Calculated properties

[HSE06, as a correction to r2SCAN+rVV10] O8 Sn3 Ti1(001) slab in Immm: ionisation energy by HSE06 = 8.64 eV, electron affinity by HSE06 = 4.72 eV